We ran r²SCAN+rVV10 on the etch step (*O)SiF3 + F(g) → *O• + SiF4(g) (F• breaking the last Si-O back bond, from the Si side; once the site has reacted with 2 HF) on α-cristobalite SiO2(101) with an F coverage of 4.9 nm⁻² (surface unit cell of 1.63 nm²) and found that its Bader charge of the reacting Si atom at the transition state is 3.39 e, its Bader charge of the reacting O atom at the transition state is -1.64 e and its Bader charge of the reacting F atom at the transition state is -0.24 e.
We ran r²SCAN+rVV10 on the etch step (*N)2(*NH)Si(OH) + H2O(g) → (*N)2Si(OH)2···*NH2 (H2O adding across the Si-N back bond (to *NH)) on β-Si3N4(0001) with 6.0 OH and 6.0 NH per nm² (1.50 nm² cell) (remark: the surface is metastable, as it has a lower form; charges from the smooth valence density) and found that its Bader charge of the reacting Si atom at the transition state is 3.10 e, its Bader charge of the reacting N atom at the transition state is -1.87 e, its Bader charge of the reacting O atom at the transition state is -1.36 e and its Bader charge of the reacting H atom at the transition state is 0.56 e.